Calculated properties

* ScZr2NbC4 (P-1): DFT-r2SCAN formation energy -0.9 eV per atom
* Si5Ge4Sn (#44): PET-OMat-S (machine-learned potential) formation energy 0.1 eV per atom
* Sc2CF2 (#166): HSE06+D3(BJ) calculated smallest direct gap 2.353 eV, hole mass (harmonic mean over directions) 0.988 m_e
* Al4CuNi2 (#166): DFT-HSE06 (remark: doubtful: it includes the strain energy of another functional's geometry) formation energy -0.3 eV per atom
* Ni4Au5 (#12): DFT-PBEsol (remark: doubtful) net magnetic moment 0.1 μB per atom
* HgCaSr4 (#123): DFT-PBEsol (remark: without LO-TO splitting) highest zone-center phonon frequency 128 cm⁻¹
* TaTiZr2S8 (#164): rev-vdW-DF2 density of states within about 0.4 eV of the Fermi level 0.309 states/eV per atom
* Y5Ti3N8 (R-3m): N12 volume 12 Å³ per atom
* C5H16N2O10P2 (P-1), at 1 GPa: HSE06+D3(BJ) (remark: doubtful) hole mass (harmonic mean over directions) 5.712 m_e
* Ru4WV5 (#123): MACE-MPA-0 (machine-learned potential) bulk modulus 239 GPa
* C3I3N3 (#167), at 1.5 GPa: HSE06+D3 (remark: doubtful) hole mass (harmonic mean over directions) 2.669 m_e
* Cu2C3S3 (P-1), at 6 GPa: DFT-r2SCAN longest distance from S to its first shell of neighbours 1.735 Å, change in volume -10.84 %
* InLuO3 (#161), on the lattice of LuBiO3: DFT-r2SCAN elastic constant C33 141.1 GPa, elastic constant C44 42.99 GPa, Poisson's ratio (Hill average) 0.233, longitudinal speed of sound in a polycrystal 4.377 km/s, transverse speed of sound in a polycrystal 2.584 km/s, elastic Debye temperature 343.8 K
* CoNb4P (#124): LAK (remark: doubtful: it includes the strain energy of another functional's geometry) formation energy -0.4 eV per atom
* Ti3Ba4O10 (#139): DFT-PBEsol volume 14 Å³ per atom
* Cu9NiPt2 (#65), +3% biaxial strain in the (001) plane: DFT-HSE06 calculated band gap 0.0 eV
* silver(II) triflate (#2): r2SCAN+D3(BJ) formation energy -1.4 eV per atom
* In2Rh4HfSi (#123), +1% biaxial strain in the (001) plane: PET-OMat-S (machine-learned potential) energy relative to the unstrained cell 1.805 meV/atom, mean in-plane stress, positive in tension 1.731 GPa
* Ta3Co5 (Cmmm), -1.2% uniaxial strain along [010]: PET-OMat-S (machine-learned potential) volume 13 Å³ per atom
* AlWSe4 (#47): DFT-HSE06 (remark: doubtful: it includes the strain energy of another functional's geometry) formation energy -0.3 eV per atom
* Ti3Al3CN5 (P3m1): DFT-PBEsol formation energy -1.4 eV per atom
* CdLi2SiTe4 (#121), -2.25% uniaxial strain along [001], other dimensions held: DFT-HSE06 calculated smallest direct gap 2.128 eV, energy relative to the unstrained cell 1.843 meV/atom, uniaxial stress, positive in tension -0.836 GPa
* PbMgLa2O5 (Immm): DFT-PBEsol formation energy -2.7 eV per atom
* Al2CoRh (#221): WC (remark: doubtful: it includes the strain energy of another functional's geometry) energy relative to the Fm-3m order -14.62 meV/atom